[DFT-LDA] In2CS [P-4m2]: mean electron effective mass = 0.04 m_e
[HSE06 hybrid DFT] Ag4IClBr2 [I-4]: mean electron effective mass = 0.27 m_e